{"compound": "bare W(110)", "system": "surface W atom (bonded to 10 W, and to O of the adsorbate; 0.1 Å above the adsorbate-free surface's top heavy atom) beside intact adsorbed AlMe2(OiPr), coverage 0.88 per nm²", "method": "r2SCAN ΔSCF on r2SCAN+rVV10 geometries", "remark": "its lab check passed, but had no case like this; at best metastable, as a reacted form is lower", "core-level W 4f7/2 binding energy (from the Fermi level, calibrated to one measured line) [eV]": 31.50, "core-level W 4f7/2 binding-energy shift (relative to the substrate's own line) [eV]": 0.11, "initial-state part of the W 4f7/2 shift (relative to the substrate's own line) [eV]": 0.24, "final-state (screening) part of the W 4f7/2 shift (relative to the substrate's own line) [eV]": -0.13}